First-principles data

When an O vacancy near the interface of the (001) face of monoclinic ZrO2 on amorphous SiO2 (0.5 Å into monoclinic ZrO2 from interface 2, site bonded to 1 Si + 2 Zr) is calculated with HISS (remark: one site in one model; a nearby site is lower; a lower state of another sort isn't counted; the same calculation in HSE06 missed its lab check), the Fermi level above the monoclinic ZrO2 VBM at which charge states +2 and 0 have equal formation energy is 4.74 eV.